β-Si3N4(0001) with 6.0 NH2 and 6.0 NH per nm², reaction Ru(dmbd)(CO)3 → Ru(dmbd)(CO)2* + CO (neutral ligand's displacement; dmbd = 2,3-dimethylbutadiene), 1.50 nm² cell by r2SCAN+rVV10 → formed Ru-N bond length in the final state (FS) 2.30 Å